| formula | case | theory | remark | fifth-to-third atomic layer segregation energy ΔE_seg (negative when energetically favored) [eV] |
|---|---|---|---|---|
| clean InN(0001) 2x2, In adatom model | neutral B atom on In's site, 1.30 nm² surface cell | RPBE//r2SCAN+rVV10 | r2SCAN+rVV10 missed its lab check; its electronic state is in doubt | -0.40 |